First-principles data

| Formula | Case | Theory | Remark | Result |
|---|---|---|---|---|
| reduced-density amorphous InGaZnO4 (ρ = 5.24 g cm⁻³) | O atom (bonded to 3 In and 1 Zn; 3.63 Å from the defect) at interstitial H (charge +1; as a hydroxyl; nearest metals Zn at 2.6 Å, Zn at 2.6 Å, In at 2.8 Å, In at 2.9 Å and Ga at 3.2 Å) | r²SCAN | such values missed their lab check; a learned potential made the glass | nuclear quadrupole coupling constant C_Q of ¹⁷O 2.41 MHz; η (EFG) 0.42 |
| alpha-quartz silicon(IV) oxide | Nb replacing Si | DD-RSH-CAM | this method missed its lab check | upper limit of the stable charge-state range 1 e |